Computed values

With PBE0-D3(BJ)/SMD//B3LYP-D4 with no outer waters, we obtain for the aqueous conversion of [Fe(C2H8N2)(OH)(H2O)3]⁺ (distorted octahedral, quintet, ligand bound by 2 amine N) to [Fe(C2H8N2)(OH)(H2O)2]⁺ (trigonal bipyramidal, quintet, ligand bound by 2 amine N) (balanced by liquid water; ligand, in any protonation state: ethylenediamine) (remark: not checked against measurements) a standard free energy change ΔG° at 25 °C of -9.4 kJ/mol.
Calculations on the aqueous conversion of [Zr(C4H4O5)(OH)2(H2O)2] (distorted pentagonal bipyramidal, singlet, ligand bound by 1 alcohol OH and 2 carboxyl O, protonated at coordinated alcohol O) to [Zr(C4H5O5)(OH)3(H2O)] (octahedral, singlet, ligand bound by 1 alcohol OH and 1 carboxyl O, protonated at carboxyl O and coordinated alcohol O) (balanced by liquid water; ligand, in any protonation state: L-malate) with r2SCAN-D4/SMD//B3LYP-D4 with no outer waters (remark: not checked against measurements) yield a standard free energy change ΔG° at 25 °C of 6.8 kJ/mol.
With LC-ωPBE-D3(BJ)/SMD//B3LYP-D4 with no outer waters, we obtain for the aqueous conversion of [Cd(C5H7O2)(OH)(H2O)2] (distorted trigonal bipyramidal, singlet, ligand bound by 2 carbonyl O) to [Cd(C5H7O2)(OH)] (trigonal planar, singlet, ligand bound by 2 carbonyl O) (balanced by liquid water; ligand, in any protonation state: acetylacetonate) (remark: not checked against measurements) a standard free energy change ΔG° at 25 °C of 7.8 kJ/mol.
Calculations on the aqueous conversion of [Ni(NH3)3(H2O)3]³⁺ (octahedral, doublet) to [Ni(NH3)3(H2O)3]³⁺ (octahedral, quartet) with ωB97M-V/SMD//B3LYP-D4 with no outer waters (remark: not checked against measurements) yield a standard free energy change ΔG° at 25 °C of 98.0 kJ/mol.
With ωB97M-V/SMD//B3LYP-D4 with 12 explicit outer waters and a learned potential's vibrations, we obtain for the aqueous conversion of [Sn(C2H3O2)(OH)(H2O)2] (seesaw, singlet, ligand bound by 1 carboxyl O) to [Sn(C2H3O2)(OH)(H2O)] (trigonal pyramidal, singlet, ligand bound by 1 carboxyl O) (balanced by liquid water; ligand, in any protonation state: acetate) (remark: not checked against measurements; unsure by about 10 kJ/mol) a standard free energy change ΔG° at 25 °C of 4.0 kJ/mol.
With ωB97M-V/SMD//B3LYP-D4 with no outer waters, we obtain for the aqueous conversion of [Zr(C4H2O4)(OH)2(H2O)2] (distorted octahedral, singlet, ligand bound by 2 carboxyl O) to [Zr(C4H2O4)(OH)2(H2O)3] (capped trigonal prismatic, singlet, ligand bound by 2 carboxyl O) (balanced by liquid water; ligand, in any protonation state: maleate) (remark: not checked against measurements) a standard free energy change ΔG° at 25 °C of 19.7 kJ/mol.
With LC-ωPBE-D3(BJ)/SMD//B3LYP-D4 with no outer waters, we obtain for the aqueous conversion of [Ti(NH3)(H2O)6]⁴⁺ (capped trigonal prismatic, singlet) to [Ti(NH3)(H2O)7]⁴⁺ (square antiprismatic, singlet) (liquid water as the balancing species) (remark: not checked against measurements) a standard free energy change ΔG° at 25 °C of 10.3 kJ/mol.
With LC-ωPBE-D3(BJ)/SMD//B3LYP-D4 with no outer waters, we obtain for the aqueous conversion of [NiBr2(H2O)4] (octahedral, triplet) to [NiBr2(H2O)3] (square pyramidal, triplet) (liquid water as the balancing species) (remark: not checked against measurements) a standard free energy change ΔG° at 25 °C of 12.4 kJ/mol.
Calculations on the aqueous conversion of [Ce(C6H15NO3)(H2O)5]³⁺ (capped square antiprismatic, doublet, ligand bound by 3 alcohol OH and 1 amine N, protonated at coordinated alcohol O ×3) to [Ce(C6H15NO3)(H2O)6]³⁺ (bicapped square antiprismatic, doublet, ligand bound by 3 alcohol OH and 1 amine N, protonated at coordinated alcohol O ×3) (balanced by liquid water; ligand, in any protonation state: triethanolamine) with LC-ωPBE-D3(BJ)/SMD//B3LYP-D4 with no outer waters (remark: not checked against measurements) yield a standard free energy change ΔG° at 25 °C of 22.5 kJ/mol.
Calculations on the aqueous conversion of [Mn(C2H8N2)(OH)(H2O)2]⁺ (distorted trigonal bipyramidal, sextet, ligand bound by 2 amine N) to [Mn(C2H8N2)(OH)(H2O)]⁺ (tetrahedral, sextet, ligand bound by 2 amine N) (balanced by liquid water; ligand, in any protonation state: ethylenediamine) with r2SCAN-D4/SMD//B3LYP-D4 with no outer waters (remark: not checked against measurements) yield a standard free energy change ΔG° at 25 °C of 8.0 kJ/mol.
Calculations on the aqueous conversion of [Y(C2H4O7P2)(H2O)4]⁻ (capped trigonal prismatic, singlet, ligand bound by 3 phosphoryl O, protonated at alcohol O) to [Y(C2H5O7P2)(OH)(H2O)6]⁻ (capped square antiprismatic, singlet, ligand bound by 2 phosphoryl O, protonated at alcohol O and phosphoryl O) (balanced by liquid water; ligand, in any protonation state: 1-hydroxyethane-1,1-diphosphonate) with ωB97M-V/SMD//B3LYP-D4 with 12 explicit outer waters and a learned potential's vibrations (remark: not checked against measurements; unsure by about 10 kJ/mol) yield a standard free energy change ΔG° at 25 °C of 28.0 kJ/mol.
With r2SCAN-D4/SMD//B3LYP-D4 with no outer waters, we obtain for the aqueous conversion of [WF3(OH)3]²⁻ (octahedral, triplet) to [WOF3(OH)]²⁻ (square pyramidal, singlet) (balanced by liquid water) (remark: not checked against measurements) a standard free energy change ΔG° at 25 °C of 55.5 kJ/mol.
Calculations on the aqueous conversion of [Ga(C10H13N2O8)(H2O)] (octahedral, singlet, ligand bound by 2 amine N and 3 carboxyl O, protonated at carboxyl O) to [Ga(C10H13N2O8)] (octahedral, singlet, ligand bound by 2 amine N and 4 carboxyl O, protonated at carboxyl O) (balanced by liquid water; ligand, in any protonation state: ethylenediaminetetraacetate) with LC-ωPBE-D3(BJ)/SMD//B3LYP-D4 with no outer waters (remark: not checked against measurements) yield a standard free energy change ΔG° at 25 °C of -5.1 kJ/mol.
Calculations on the aqueous conversion of [Fe(C3H2O4)2(H2O)2]²⁻ (octahedral, quintet, ligand bound by 4 carboxyl O) to [Fe(C3H2O4)2(H2O)]²⁻ (square pyramidal, quintet, ligand bound by 4 carboxyl O) (balanced by liquid water; ligand, in any protonation state: malonate) with r2SCAN-D4/SMD//B3LYP-D4 with no outer waters (remark: not checked against measurements) yield a standard free energy change ΔG° at 25 °C of 6.5 kJ/mol.
Calculations on the aqueous conversion of [Cu(C10H8N2)(H2O)2]⁺ (distorted tetrahedral, singlet, ligand bound by 2 ring N) to [Cu(C10H8N2)(H2O)]⁺ (trigonal planar, singlet, ligand bound by 2 ring N) (balanced by liquid water; ligand, in any protonation state: 2,2′-bipyridine) with r2SCAN-D4/SMD//B3LYP-D4 with no outer waters (remark: not checked against measurements) yield a standard free energy change ΔG° at 25 °C of 3.2 kJ/mol.
Calculations on the aqueous conversion of [VO(C6H4O2)(H2O)3] (distorted octahedral, doublet, ligand bound by 2 phenolic O) to [VO(C6H4O2)(H2O)2] (square pyramidal, doublet, ligand bound by 2 phenolic O) (balanced by liquid water; ligand, in any protonation state: catecholate) with PBE0-D3(BJ)/SMD//B3LYP-D4 with no outer waters (remark: not checked against measurements) yield a standard free energy change ΔG° at 25 °C of -8.8 kJ/mol.
Calculations on the aqueous conversion of [Sr(C6H5O2)(H2O)7]⁺ (square antiprismatic, singlet, ligand bound by 1 phenolic O, protonated at phenolic O) to [Sr(C6H5O2)(H2O)6]⁺ (dodecahedral, singlet, ligand bound by 1 phenolic O and 1 phenolic OH, protonated at coordinated phenolic O) (balanced by liquid water; ligand, in any protonation state: catecholate) with ωB97M-V/SMD//B3LYP-D4 with 12 explicit outer waters and a learned potential's vibrations (remark: not checked against measurements; unsure by about 10 kJ/mol) yield a standard free energy change ΔG° at 25 °C of 4.0 kJ/mol.
With LC-ωPBE-D3(BJ)/SMD//B3LYP-D4 with no outer waters, we obtain for the aqueous conversion of [Hf(C9H6NO)(OH)3(H2O)] (distorted octahedral, singlet, ligand bound by 1 phenolic O and 1 ring N) to [Hf(C9H7NO)(OH)4(H2O)] (octahedral, singlet, ligand bound by 1 phenolic O, protonated at ring N) (balanced by liquid water; ligand, in any protonation state: 8-hydroxyquinolinate) (remark: not checked against measurements) a standard free energy change ΔG° at 25 °C of 28.0 kJ/mol.
Calculations on the aqueous conversion of [Pt(C10H12N2O8)]²⁻ (square planar, singlet, ligand bound by 2 amine N and 2 carboxyl O) to [Pt(C10H12N2O8)(H2O)]²⁻ (square planar, singlet, ligand bound by 2 amine N and 1 carboxyl O) (balanced by liquid water; ligand, in any protonation state: ethylenediaminetetraacetate) with ωB97M-V/SMD//B3LYP-D4 with no outer waters (remark: not checked against measurements) yield a standard free energy change ΔG° at 25 °C of 24.1 kJ/mol.
Calculations on the aqueous conversion of [Mo(HPO4)(H2O)5]⁺ (octahedral, quartet, ligand bound by 1 phosphoryl O, protonated at phosphoryl O) to [Mo(HPO4)(H2O)4]⁺ (octahedral, quartet, ligand bound by 2 phosphoryl O, protonated at phosphoryl O) (balanced by liquid water; ligand, in any protonation state: phosphate) with LC-ωPBE-D3(BJ)/SMD//B3LYP-D4 with no outer waters (remark: not checked against measurements) yield a standard free energy change ΔG° at 25 °C of 14.2 kJ/mol.
With LC-ωPBE-D3(BJ)/SMD//B3LYP-D4 with no outer waters, we obtain for the aqueous conversion of [Ca(C4H4O6)(OH)(H2O)4]⁻ (distorted octahedral, singlet, ligand bound by 1 carboxyl O, protonated at alcohol O ×2) to [Ca(C4H3O6)(H2O)4]⁻ (capped trigonal prismatic, singlet, ligand bound by 1 alcohol O, 1 alcohol OH and 1 carboxyl O, protonated at coordinated alcohol O) (balanced by liquid water; ligand, in any protonation state: L-tartrate) (remark: not checked against measurements) a standard free energy change ΔG° at 25 °C of -3.8 kJ/mol.
Calculations on the aqueous conversion of [Ge(C7H5O3)(OH)3(H2O)] (trigonal bipyramidal, singlet, ligand bound by 1 carboxyl O, protonated at phenolic O) to [Ge(C7H4O3)(OH)2(H2O)] (trigonal bipyramidal, singlet, ligand bound by 1 carboxyl O and 1 phenolic O) (balanced by liquid water; ligand, in any protonation state: salicylate) with r2SCAN-D4/SMD//B3LYP-D4 with no outer waters (remark: not checked against measurements) yield a standard free energy change ΔG° at 25 °C of 2.8 kJ/mol.
With LC-ωPBE-D3(BJ)/SMD//B3LYP-D4 with no outer waters, we obtain for the aqueous conversion of [Cd(C2H7NO)2(H2O)2]²⁺ (distorted octahedral, singlet, ligand bound by 2 alcohol OH and 2 amine N, protonated at coordinated alcohol O ×2) to [Cd(C2H7NO)2(H2O)]²⁺ (square pyramidal, singlet, ligand bound by 2 alcohol OH and 2 amine N, protonated at coordinated alcohol O ×2) (balanced by liquid water; ligand, in any protonation state: ethanolamine) (remark: not checked against measurements) a standard free energy change ΔG° at 25 °C of 2.5 kJ/mol.
Calculations on the aqueous conversion of [Zn(C6H6NO6)(H2O)2]⁻ (distorted octahedral, singlet, ligand bound by 1 amine N and 3 carboxyl O) to [Zn(C6H6NO6)(H2O)]⁻ (trigonal bipyramidal, singlet, ligand bound by 1 amine N and 3 carboxyl O) (balanced by liquid water; ligand, in any protonation state: nitrilotriacetate) with ωB97M-V/SMD//B3LYP-D4 with no outer waters (remark: not checked against measurements) yield a standard free energy change ΔG° at 25 °C of -10.5 kJ/mol.